LaNa3Te3 [R-3, no. 148] by r2SCANh → calculated E_gap 3.09 eV
CoPd2PtNi4 [P4/mmm, no. 123] by GGA-PBEsol → polycrystalline longitudinal elastic wave velocity vl 5.436 km/s, aggregate shear-wave velocity VS 2.824 km/s, Debye temperature from elastic wave velocities 408.9 K
MgBeMn2Te4 [Cm, no. 8], +4.5% uniaxial strain along [010], other dimensions held by GGA-PBEsol → net spin moment 0.00 μ_B/atom
CuAl8 [I4/mmm, no. 139], -1% biaxial strain in the (001) plane by MACE-MPA-0 (machine-learned potential) → energy relative to the unstrained structure 1.154 meV per atom, mean in-plane stress σ∥ (positive = tensile) -1.182 GPa
Zr5As4 [P63/mcm] by PET-MAD-S 1.6 (machine-learned potential) → mean atomic volume 19.0 Å³/atom
MnAgGa2 [P4/mmm, no. 123] by GGA-PBEsol → ρ_calc 8.683 g/cm³, mean nearest-neighbour (NN) spacing 2.616 angstrom, length of lattice vector a 2.723 angstrom, unit cell dimension c 7.795 angstrom, ⟨d⟩ from the Ag site to its 12 NNs 2.846 angstrom
Cu3AuS2 [R32, no. 155], +3% uniaxial strain along [0001] by N12-SX → calculated Eg (direct) 2.205 eV
MoIr3Pt2 [C2/m] by MACE-MPA-0 (machine-learned potential) → bulk modulus B0 326 GPa